Simulation summary

a free-standing (001) film of 6 cation layers cut from monoclinic (P21/c) HfO2 (with 2 NH3 taken up on each face per 26 Å² cell) was studied in HSE06 on r2SCAN+rVV10 geometries (remark: not checked against measurements; sensitive to the arrangement of H), where its magnitude of the difference between its faces' vacuum levels equals 0.00 eV and its change in ionisation energy from the bare film (from the bulk band edge, mean of both faces) equals -3.29 eV. Within LAK on r2SCAN geometries, an O atom (bonded to 1 Ga and 2 Zn; 2.39 Å from the defect) at interstitial H (charge +1; as a hydroxyl; nearest metals In at 2.6 Å, Zn at 2.7 Å, Zn at 2.7 Å, Zn at 2.7 Å and Ga at 3.3 Å) in amorphous InGaZnO₄ with a low mass density of 5.24 g cm⁻³ (remark: such values missed their lab check; a learned potential made the glass) is found to have a quadrupole coupling C_Q of ¹⁷O of 4.81 MHz. Within harmonic transition-state theory on RPBE//rev-vdW-DF2, the dissociation of adsorbed Al(CH₃)F₂ into adsorbed Al(CH₃)F and F on the Al/Ir-terminated IrAl(110) surface is found to have a log10 of the forward rate constant in s⁻¹ (200 °C) of 6.5, a log10 of the forward rate constant in s⁻¹ (300 °C) of 7.7, a log10 of the forward rate constant in s⁻¹ (400 °C) of 8.6, a log10 of the backward rate constant in s⁻¹ (300 °C, per site at unit coverages) of 12.0 and a log10 of the reaction probability per collision from the gas (300 °C) of -0.1. gaseous MoOF2⁻ (doublet, anion of: difluorooxomolybdenum) was studied in ωB97X-D3(BJ), where its zero-point energy equals 0.167 eV. Within harmonic transition-state theory on optB88-vdW//rev-vdW-DF2, the reaction SiClCH2CHCH2* → CH2CHCH2* + SiCl* on Ni/Si-terminated NiSi(111) (remark: the same calculation in rev-vdW-DF2 missed its lab check on barriers) is found to have a log10 of the backward rate constant in s⁻¹ (300 °C, per site at unit coverages) of -0.3. The recoil ejection of GeCl from the surface of chlorine-terminated germanium (100) in the 2×1 reconstruction (one Cl at each end of every dimer) (6.496 eV of recoil energy imparted along the outward normal to the entire GeCl moiety, attached via 3 Ge–Ge bonds with its Ge lying 2.03 Å beneath the topmost atom, 1.28 nm² simulation cell, 0 K, single run) was studied in r2SCAN molecular dynamics, where its magnetic moment within the GeCl's atomic spheres (at 15.89 fs) equals 0.00 μB, its magnetic moment within the GeCl's atomic spheres (at 32.88 fs) equals 0.00 μB, its magnetic moment within the GeCl's atomic spheres (at 52.23 fs) equals 0.00 μB, its magnetic moment within the GeCl's atomic spheres (at 79.9 fs) equals 0.08 μB, its magnetic moment within the GeCl's atomic spheres (at 106.51 fs) equals 0.00 μB and its magnetic moment within the GeCl's atomic spheres (at 133.06 fs) equals 0.00 μB. The reaction NH3(g) → NH2* + H* (dissociative adsorption) at the two atoms of one dimer (bare Si and bare Si) on hydrogen-passivated (2×1) reconstruction of the silicon (001) surface, outside the reaction site (2.36 nm² surface cell) was studied in transition-state theory on RPBE//r2SCAN+rVV10 (remark: r2SCAN+rVV10 missed its lab check on barriers), where its log10 of the rate of crossing the barrier in s⁻¹ (from the gas at 1 Torr, per free site, 600 °C) equals 3.3, its log10 of the rate of crossing the barrier in s⁻¹ (from the gas at 1 Torr, per free site, 800 °C) equals 3.2, its log10 of the rate of crossing the barrier in s⁻¹ (from the gas at 1 Torr, per free site, 1000 °C) equals 3.1, its log10 of the rate constant of crossing the barrier in s⁻¹ (from the adsorbed state, 400 °C) equals 8.1, its log10 of the rate constant of crossing the barrier in s⁻¹ (from the adsorbed state, 600 °C) equals 9.2 and its log10 of the rate constant of crossing the barrier in s⁻¹ (from the adsorbed state, 800 °C) equals 9.9. The reaction Hf(OiPr)4 → C12H27HfO4* + H* (by C-H scission; Hf(OiPr)4 = tetraisopropoxohafnium) on clean C54-TiSi₂(001) (1.57 nm² surface unit cell, gas-phase pressure of 10 Pa) was studied in transition-state theory on optB88-vdW//r2SCAN+rVV10 (remark: r2SCAN+rVV10 missed its lab check on sticking probabilities; the slab has a lower form; with estimated vibrations), where its log10 of the reverse rate constant in s⁻¹ (250 °C) equals 10.5 and its log10 of the reaction probability per collision (250 °C) equals 0.0. a parallel bilayer of WSe2 in AbA BcB stacking (at +4% biaxial strain, sites lettered from the bottom, anions in capitals) was studied in rev-vdW-DF2 with spin-orbit coupling (remark: not checked against measurements), where its splitting of the top two valence bands at K equals 77 meV and its mean electrostatic potential at the upper layer's atoms minus the lower's equals -66.6 mV. Within transition-state theory on r2SCAN+rVV10, the reaction RuO4 → RuO4* (in which the surface's Si-N bond parts) at a full inhibitor layer of pivalic acid (bound by tBuCOOH + NH2* → C5H9O2* + NH3; 3.4 per nm²), less one molecule per cell, on amorphous Si₃N₄ surface with 4.3 NH₂ nm⁻² and 4.3 NH nm⁻² (1.16 nm² surface unit cell, gas-phase pressure of 10 Pa) (remark: not checked against measurements; from a constrained structure, not a true saddle; its edge-sharing tetrahedra may be unusually reactive; one patch of a glass that a learned potential made; the slab has a lower form; with estimated vibrations) is found to have a log10 of the prefactor of the reaction from the adsorbed state in s⁻¹ (250 °C) of 12.3 and a log10 of the rate constant of the reaction from the adsorbed state in s⁻¹ (250 °C) of -51.1. Within PBE0-D3(BJ)/SMD//B3LYP-D4, the Ge–H bond-breaking reaction of Ge(GeH₃)₂(SiH₃)–H, a cluster model for SiGe, with OH⁻(aq) (reactants plus 3 explicit H2O, etchant conc. 1 M, direct non-adduct route) (remark: this method missed its lab check) is found to have a Gibbs energy of the reactant complex relative to the separated reactants (25 °C) of 31.4 kJ/mol, a Gibbs energy of the intermediate relative to the separated reactants (with the bond broken and a new group on the center, 25 °C) of 117.2 kJ/mol, a Gibbs energy of the second transition state relative to the separated reactants (H transfer, 25 °C) of 118.1 kJ/mol and a Gibbs energy of the product complex relative to the separated reactants (25 °C) of 29.5 kJ/mol. Within ωB97M-V/SMD//B3LYP-D4, intermediate 1 in the scission of the W-O bond of WO₃ (cluster model WO₂(OH)-OWO₂OH) by H₃PO₄ in an aqueous medium (3 further explicit waters, etchant at 1 mol/L, a path on which the metal first binds the new group; at this point: with the bond whole and a new group other than water on the metal) is found to have a W-O Wiberg bond order (bond to the leaving group) of 0.92, an intrinsic atomic orbital charge on the central W of 2.11 e and an intrinsic atomic orbital charge on the leaving O of -0.81 e.